DFT results

Calculations on the reaction [C4H12NSi]* + Ru(tmm)(CO)3 → [C4H12NSi]Ru(tmm)(CO)2* + CO (Ru(tmm)(CO)3 = tricarbonyl(trimethylenemethane)ruthenium) at a full inhibitor layer of bis(dimethylamino)dimethylsilane (bound by SiMe2(NMe2)2 + H* → SiC4H12N* + C2H7N; 1.8 per nm²) on amorphous Al2O3 with 7.2 OH/nm² (1.11 nm² cell, gas at 10 Pa) with transition-state theory on rev-vdW-DF2//r2SCAN+rVV10 (remark: not checked against measurements; an unconfirmed saddle; one patch of a glass that a learned potential made; the slab has a lower form; with estimated vibrations) yield a log10 of the net rate per site in s⁻¹ at 150 °C, ignoring competing reactions of -20.5, a log10 of the net rate per site in s⁻¹ at 250 °C, ignoring competing reactions of -16.9 and a log10 of the net rate per site in s⁻¹ at 350 °C, ignoring competing reactions of -14.4.
Calculations on the reaction RuO4 → RuO3* + O* at a full inhibitor layer of acetic acid (bound by AcOH → C2H3O2* + ½ H2; 7.6 per nm²), less one molecule per cell, on clean Ru(0001) (1.57 nm² cell, gas at 10 Pa) with transition-state theory on r2SCAN+rVV10 (remark: not checked against measurements; the product can fall back, so it assumes a further step that takes 1 s; with estimated vibrations) yield a log10 of the net rate per site in s⁻¹ at 150 °C, ignoring competing reactions of -3.3, a log10 of the net rate per site in s⁻¹ at 250 °C, ignoring competing reactions of -2.6 and a log10 of the net rate per site in s⁻¹ at 350 °C, ignoring competing reactions of -2.1.
Calculations on the reaction Mo(MeCp)(CO)2(NO) → O* + C8H7MoNO2* (Mo(MeCp)(CO)2(NO) = dicarbonyl(methylcyclopentadienyl)(nitrosyl)molybdenum) at a full inhibitor layer of butanethiol (bound by BuSH → C4H9* + S* + ½ H2; 2.7 per nm²), less one molecule per cell, on clean W(110) (1.48 nm² cell, gas at 10 Pa) with transition-state theory on r2SCAN+rVV10 (remark: not checked against measurements; an upper limit; other bonds change too; with estimated vibrations) yield a log10 of the net rate per site in s⁻¹ at 150 °C, ignoring competing reactions of 4.2, a log10 of the net rate per site in s⁻¹ at 250 °C, ignoring competing reactions of 4.2 and a log10 of the net rate per site in s⁻¹ at 350 °C, ignoring competing reactions of 4.1.
With transition-state theory on rev-vdW-DF2//r2SCAN+rVV10, we obtain for the reaction O-H* + Hf(NEtMe)4 → O-Hf(NEtMe)3* + HNEtMe (Hf(NEtMe)4 = tetrakis(ethylmethylamido)hafnium) at a full inhibitor layer of (dimethylamino)trimethylsilane (bound by SiMe3(NMe2) + H* → SiC3H9* + C2H7N; 2.8 per nm²), less one molecule per cell, on amorphous SiO2 with 4.1 OH/nm² (1.45 nm² cell, gas at 10 Pa) (remark: not checked against measurements; from a constrained structure, not a true saddle; one patch of a glass that a learned potential made; the slab has a lower form; with estimated vibrations) a log10 of the net rate per site in s⁻¹ at 150 °C, ignoring competing reactions of -6.0, a log10 of the net rate per site in s⁻¹ at 250 °C, ignoring competing reactions of -6.3 and a log10 of the net rate per site in s⁻¹ at 350 °C, ignoring competing reactions of -6.6.
With transition-state theory on r2SCAN+rVV10, we obtain for the reaction MoOF4 → MoOF3* + F* at a full inhibitor layer of acetic acid (bound by AcOH → C2H3O2* + ½ H2; 5.6 per nm²) on bare (100) face of TiN (1.78 nm² cell, gas at 10 Pa) (remark: not checked against measurements; each molecule is taken to wait as the bound ion; from a constrained structure, not a true saddle; its electronic state is in doubt; other bonds change too; the adsorbed precursor is ionized, so this holds only at about one per cell; the inhibitors move aside, over an unknown barrier; the product can fall back, so it assumes a further step that takes 1 s; with estimated vibrations) a log10 of the net rate per site in s⁻¹ at 250 °C, ignoring competing reactions of -2.7, a log10 of the net rate per site in s⁻¹ at 400 °C, ignoring competing reactions of -4.9 and a log10 of the net rate per site in s⁻¹ at 550 °C, ignoring competing reactions of -6.6.
With transition-state theory on HSE06-D3(BJ)//r2SCAN+rVV10, we obtain for the reaction [C6H6N]* + HfCl4 → Cl* + [C6H6N]HfCl3 at a full inhibitor layer of aniline (bound by aniline + OH* → C6H6N* + H2O; 4.3 per nm²) on amorphous InGaZnO4 with 6.9 OH/nm² (1.16 nm² cell, gas at 10 Pa) (remark: not checked against measurements; one patch of a glass that a learned potential made; the slab has a lower form; with estimated vibrations) a log10 of the net rate per site in s⁻¹ at 150 °C, ignoring competing reactions of -9.4, a log10 of the net rate per site in s⁻¹ at 250 °C, ignoring competing reactions of -7.8 and a log10 of the net rate per site in s⁻¹ at 350 °C, ignoring competing reactions of -6.7.
With transition-state theory on optB88-vdW//r2SCAN+rVV10, we obtain for the reaction [O]* + Mo(CO)6 → [O]Mo(CO)5* + CO at a full inhibitor layer of butanoic acid (bound by nPrCOOH → C4H7O* + O* + ½ H2; 3.9 per nm²) on bare Mo(110) (1.54 nm² cell, gas at 10 Pa) (remark: not checked against measurements; an unconfirmed saddle; the separated products may be too high; with estimated vibrations) a log10 of the net rate per site in s⁻¹ at 150 °C, ignoring competing reactions of -18.5, a log10 of the net rate per site in s⁻¹ at 250 °C, ignoring competing reactions of -15.7 and a log10 of the net rate per site in s⁻¹ at 350 °C, ignoring competing reactions of -13.7.
With transition-state theory on r2SCAN+rVV10, we obtain for the reaction aniline → NHPh* + H* (by N-H scission) on bare WC(0001), ending in W (0.88 nm² cell, gas at 10 Pa) (remark: this method missed its lab check on sticking probabilities; assumes that the H is carried off) a log10 of the net rate per site in s⁻¹ at 150 °C, ignoring competing reactions of 3.8, a log10 of the net rate per site in s⁻¹ at 250 °C, ignoring competing reactions of 4.4, a log10 of the net rate per site in s⁻¹ at 350 °C, ignoring competing reactions of 4.3 and a log10 of the net rate per site in s⁻¹ at 450 °C, ignoring competing reactions of 4.3.
With transition-state theory on r2SCAN+rVV10, we obtain for the reaction Hf(NMe2)4 → HfC8H24N4(H)* (in which the surface's O-H bond parts, with what it took from the surface in brackets; Hf(NMe2)4 = tetrakis(dimethylamido)hafnium) at a full inhibitor layer of chlorotrimethylsilane (bound by SiMe3Cl + H* → SiC3H9* + HCl; 2.5 per nm²) on amorphous HfO2 with 6.7 OH/nm² (1.19 nm² cell, gas at 10 Pa) (remark: not checked against measurements; a product has no bond to the surface, and might desorb; one patch of a glass that a learned potential made; the product can fall back, so it assumes a further step that takes 1 s; with estimated vibrations) a log10 of the net rate per site in s⁻¹ at 150 °C, ignoring competing reactions of -14.0, a log10 of the net rate per site in s⁻¹ at 250 °C, ignoring competing reactions of -15.3 and a log10 of the net rate per site in s⁻¹ at 350 °C, ignoring competing reactions of -16.2.
With transition-state theory on r2SCAN+rVV10, we obtain for the reaction MoO2Cl2 → MoO2Cl* + Cl* on amorphous TiO2 with 4.1 OH/nm² (1.46 nm² cell, gas at 10 Pa) (remark: this method missed its lab check on sticking probabilities; one patch of a glass that a learned potential made; the product can fall back, so it assumes a further step that takes 1 s; with estimated vibrations) a log10 of the net rate per site in s⁻¹ at 150 °C, ignoring competing reactions of -1.1, a log10 of the net rate per site in s⁻¹ at 250 °C, ignoring competing reactions of -2.9, a log10 of the net rate per site in s⁻¹ at 350 °C, ignoring competing reactions of -4.7 and a log10 of the net rate per site in s⁻¹ at 450 °C, ignoring competing reactions of -5.9.
Calculations on the reaction pyridine → C5H4N* + H* (by C-H scission) on model native oxide of Cu: Cu2O(100), bridging OH coverage 5.6 per nm² (1.43 nm² cell, gas at 10 Pa) with transition-state theory on optB88-vdW//r2SCAN+rVV10 (remark: r2SCAN+rVV10 missed its lab check on sticking probabilities; a by-product's leaving isn't counted; the product can fall back, so it assumes a further step that takes 1 s) yield a log10 of the net rate per site in s⁻¹ at 150 °C, ignoring competing reactions of -9.6, a log10 of the net rate per site in s⁻¹ at 250 °C, ignoring competing reactions of -9.4, a log10 of the net rate per site in s⁻¹ at 350 °C, ignoring competing reactions of -9.8 and a log10 of the net rate per site in s⁻¹ at 450 °C, ignoring competing reactions of -10.0.
Calculations on the reaction C2F3O2* + H2O → CF3COOH + OH* at a full inhibitor layer of CF3COOH (bound by CF3COOH + NH2* → C2O2F3* + NH3; 3.4 per nm²) on NH2/NH-terminated amorphous Si3N4 (4.3 NH2/nm², 4.3 NH/nm²) (1.16 nm² cell, gas at 10 Pa) with transition-state theory on HSE06-D3(BJ)//r2SCAN+rVV10 (remark: r2SCAN+rVV10 missed its lab check on layers' densities and losses; a higher saddle may lie on the way; its edge-sharing tetrahedra may be unusually reactive; one patch of a glass that a learned potential made; the loss may only thin the layer; the slab has a lower form) yield a log10 of the net rate per site in s⁻¹ at 150 °C, ignoring competing reactions of -3.6, a log10 of the net rate per site in s⁻¹ at 250 °C, ignoring competing reactions of -2.9, a log10 of the net rate per site in s⁻¹ at 350 °C, ignoring competing reactions of -2.4 and a log10 of the net rate per site in s⁻¹ at 450 °C, ignoring competing reactions of -2.0.